Computed values

Q: What does PBEsol on r²SCAN geometries give for Sc impurity in ZrN [Fm-3m, cubic] (rich limits set by the pure elements or spontaneous vacancies, ignoring other compounds) (remark: the same calculation in r2SCAN missed its lab check)?
A: The activation energy for Zr-vacancy-mediated diffusion at equilibrium under Zr-rich conditions, referenced to the most stable site is 7.52 eV and the equilibrium Ea for Zr-vacancy-assisted diffusion from the ground-state site, N-rich is 4.55 eV.

Task: estimate the RPBE on r²SCAN geometries result for Ti impurity in ZrSi2 [Cmcm, orthorhombic] (rich limits set by the pure elements or spontaneous vacancies, ignoring other compounds) (remark: the same calculation in r2SCAN missed its lab check).
Answer: activation energy for Zr-vacancy-mediated diffusion at equilibrium under Zr-rich conditions, referenced to the most stable site 8.17 eV and equilibrium Ea for Zr-vacancy-assisted diffusion from the ground-state site, Si-rich 5.96 eV

Task: estimate the RPBE on r²SCAN geometries result for Ti impurity in ZrC [Fm-3m, cubic] (rich limits set by the pure elements or spontaneous vacancies, ignoring other compounds) (remark: the same calculation in r2SCAN missed its lab check; this route is in doubt).
Answer: activation energy for Zr-vacancy-mediated diffusion at equilibrium under Zr-rich conditions, referenced to the most stable site 10.99 eV and equilibrium Ea for Zr-vacancy-assisted diffusion from the ground-state site, C-rich 10.11 eV